First-principles data

Within DFT-PBEsol, TaNbVN3 (No. 156) (at 2 GPa) is found to have an a-axis lattice constant of 2.895 Å, a lattice parameter c of 16.10 Å, a mass per unit volume of 10.42 g/cm^3, a nearest-neighbor distance averaged over all atoms of 2.134 Å, a shortest N nearest-neighbour distance of 2.078 Å and a longest N bond length in the first coordination shell of 2.185 Å.